DFT results

Task: estimate the transition-state theory on optB88-vdW//r2SCAN+rVV10 result for the reaction Ru(dmbd)(CO)3 → Ru(dmbd)(CO)2* + CO* (Ru(dmbd)(CO)3 = tricarbonyl(2,3-dimethylbutadiene)ruthenium) at a full inhibitor layer of (dimethylamino)trimethylsilane (bound by SiMe3(NMe2) → SiC5H14N* + ½ H2; 1.9 per nm²) on Ru(0001) (clean surface) (1.57 nm² supercell, gas pressure 10 Pa) (remark: not checked against measurements; from a constrained structure, not a true saddle; the inhibitors move aside, over an unknown barrier; the rate leaves out the wait in a deeper state, so may be far too fast; the top may be a constrained point on the way into the layer; with estimated vibrations).
Answer: log10[k(250 °C)/s⁻¹] for the adsorbed precursor state reacting 1.3